Simulation summary

formula & space group & case & method & remark & max. displacement of host atoms [Å] \\
\hline
Mo3Fe3N & Fd-3m & neutral Mo interstitial, 28-atom cell & GGA-PBE & not the ground state & 0.293 \\
2H-WSe2 & - & W_{i}[0] center, periodic cell with 24 atoms & rev-vdW-DF2 & doubtful: the cells may differ in a second way, such as a distortion that only some of them made, so their differences needn't come from the stated change & 1.236 \\
monoclinic HfO2 & #14 & O_{i}[0] center, periodic cell with 24 atoms & GGA-PBEsol & - & 0.694 \\
rutile TiO2 & P42/mnm & neutral C interstitial, 24-atom cell & GGA-PBEsol & - & 1.433 \\
Cu1 Li2 Sb1 & #216 & H_{i}[0] center, periodic cell with 32 atoms & GGA-PBEsol & - & 0.434 \\
In1 O3 Sc1 & #155 & Sc_{i}[0] center, periodic cell with 40 atoms & GGA-PBEsol & - & 3.023 \\
Ga1 P1 & #166 & H_{i}[0] center, periodic cell with 28 atoms & GGA-PBE & - & 0.430 \\
1T-TiSe2 & - & Cu_{i}[0] center, periodic cell with 27 atoms & r²SCAN+D3(BJ) & - & 0.034 \\